Calculated properties

With DFT-HSE06, we obtain for CuMn2InS4 (I-42m) (on the lattice of CuMn2InSe4) a magnetization M of 0.0 μ_B/atom. With DFT (LDA), we obtain for Be1 Cl5 Cs1 Mg1 (P1) (remark: doubtful: it includes the strain energy of another functional's geometry) a formation energy of -1.9 eV per atom.